Computed values

Within LAK on r2SCAN geometries, GaAlAs2 (P-4m2) with C on 3.12% of the Al sites (3.4×10²⁰ cm⁻³) (ordered alloy, periodic array of neutral dopants, at the undoped r2SCAN lattice, no spin-orbit coupling) (remark: not checked against measurements; one dopant per cell can't show mixed charge states) is found to have a free carriers per dopant in the host bands of 0.00.
GaP (F-43m) with Tl on 3.12% of the Ga sites (7.7×10²⁰ cm⁻³) (periodic array of neutral dopants, at the undoped r2SCAN lattice, no spin-orbit coupling) was studied in r²SCAN (remark: not checked against measurements), where its free carriers per dopant in the host bands equals 0.00.
Within r²SCAN, InGaZnO₄ in the R3m structure with 11.1% Lu occupancy of the Ga positions (dopant density 1.4×10²¹ cm⁻³) (non-SOC calculation, crystal with distinct Ga and Zn layers, ordered array of charge-neutral dopants, undoped lattice constants from r2SCAN) (remark: not checked against measurements) is found to have a free carriers per dopant in the host bands of 0.00.
Zn₂SnO₄ (P₄₁₂₂) with 12.5% Si substitution for Zn (3.1×10²¹ cm⁻³) (periodic supercell, dopant charge state q = 0, site next to 4 O, undoped r2SCAN cell parameters, site point group 1, SOC not included) was studied in HSE06 on r2SCAN geometries (remark: not checked against measurements; the host is distorted throughout the cell; one dopant per cell can't show mixed charge states), where its free carriers per dopant in the host bands equals 0.00.
Within LAK on r2SCAN+rVV10 geometries, hexagonal 2H-MoTe₂ (P63/mmc) with Te sites 2.08% occupied by C (5.4×10²⁰ dopants/cm³) (ordered uncharged dopants in a bulk layered crystal, r2SCAN+rVV10-optimized lattice of the undoped material, spin-orbit effects ignored) (remark: not checked against measurements; one dopant per cell can't show mixed charge states) is found to have a free carriers per dopant in the host bands of 0.00.
Within TASK on r2SCAN geometries, O-doped GaAlAs₂ (P-4m2, 1.56% of As sites substituted, 3.4×10²⁰ cm⁻³) (ordered alloy, periodic array of neutral dopants, at the undoped r2SCAN lattice, site symmetry mm2, no spin-orbit coupling) (remark: not checked against measurements; another form is close in energy, and other methods may prefer it; one dopant per cell can't show mixed charge states) is found to have a free carriers per dopant in the host bands of 0.00.
AlN (hexagonal, P63mc) with 2.78% C occupancy on the Al site (1.3×10²¹ cm⁻³) (periodic neutral doping, host r2SCAN lattice, single mirror plane at the site, without spin-orbit coupling) was studied in r²SCAN (remark: not checked against measurements; one dopant per cell can't show mixed charge states), where its free carriers per dopant in the host bands equals 0.00.
Within r²SCAN, InAs (F-43m) with Sc on 1.56% of the In sites (2.8×10²⁰ cm⁻³) (periodic array of neutral dopants, at the undoped r2SCAN+rVV10 lattice, no spin-orbit coupling) (remark: not checked against measurements) is found to have a free carriers per dopant in the host bands of 0.00.
InAs (F-43m) with Tl replacing 1.56% of the In atoms (2.8×10²⁰ cm⁻³) (periodic impurity array (q = 0), undoped r2SCAN+rVV10 latt. params., w/o SOC) was studied in LAK on r2SCAN geometries (remark: not checked against measurements), where its free carriers per dopant in the host bands equals 0.00.
Mn-doped Si (Fd-3m, 7.7×10²⁰ cm⁻³, 1.56 at.% substitutional Mn) (non-SOC calculation, ordered array of charge-neutral dopants, undoped r2SCAN cell parameters, dopant point group -43m) was studied in LAK on r2SCAN geometries (remark: not checked against measurements; one dopant per cell can't show mixed charge states), where its free carriers per dopant in the host bands equals 0.00.
InGaZnO₄ in the R3m structure with 11.1% Pb occupancy of the Ga positions (dopant density 1.4×10²¹ cm⁻³) (non-SOC calculation, crystal with distinct Ga and Zn layers, ordered array of charge-neutral dopants, undoped lattice constants from r2SCAN) was studied in TASK on r2SCAN geometries (remark: not checked against measurements; one dopant per cell can't show mixed charge states), where its free carriers per dopant in the host bands equals 0.00.
2H-WSe2 (P63/mmc) with Re on 3.12% of the W sites (5.0×10²⁰ cm⁻³) (bulk layered crystal, periodic array of neutral dopants, at the undoped r2SCAN+rVV10 lattice, site symmetry mm2, no spin-orbit coupling) was studied in r2SCAN on r2SCAN+rVV10 geometries (remark: not checked against measurements; another form is close in energy, and other methods may prefer it; one dopant per cell can't show mixed charge states), where its free carriers per dopant in the host bands equals 0.00.
Within LAK on r2SCAN geometries, 4H-SiC (P63mc) with Al on 0.781% of the C sites (3.8×10²⁰ cm⁻³) (periodic array of neutral dopants, site beside 4 Si (quasi-cubic), at the undoped r2SCAN lattice, site symmetry 3m, no spin-orbit coupling) (remark: not checked against measurements; another form is close in energy, and other methods may prefer it; one dopant per cell can't show mixed charge states) is found to have a free carriers per dopant in the host bands of 0.00.
Ti-doped Si₃Ge (P-4m2, 2.08% of Si sites substituted, 7.5×10²⁰ cm⁻³) (ordered alloy, periodic array of neutral dopants, site beside 2 Si and 2 Ge, at the undoped r2SCAN lattice, no spin-orbit coupling) was studied in HSE06 on r2SCAN geometries (remark: not checked against measurements), where its free carriers per dopant in the host bands equals 0.00, its calculated undoped host band gap equals 0.908 eV and its calculated bandgap from the top of the filled bands to the bottom of the empty bands in the doped cell, on the sampled k-mesh equals 1.069 eV.
Within TASK on r2SCAN+rVV10 geometries, hexagonal 2H-MoS₂ (P63/mmc) with S sites 1% occupied by Br (3.7×10²⁰ dopants/cm³) (layered bulk, q = 0 dopants in a periodic supercell, cell fixed at the host r2SCAN+rVV10 lattice, dopant site m, spin-orbit coupling not included) (remark: not checked against measurements; another form is close in energy, and other methods may prefer it; one dopant per cell can't show mixed charge states) is found to have a free carriers per dopant in the host bands of 0.00.
Within r²SCAN, cubic diamond (Fd-3m) with 3.12% substitution of C by N (dopant density 5.5×10²¹ cm⁻³) (non-SOC calculation, ordered array of charge-neutral dopants, undoped r2SCAN cell parameters, dopant point group 3m) (remark: not checked against measurements; one dopant per cell can't show mixed charge states) is found to have a free carriers per dopant in the host bands of 0.00.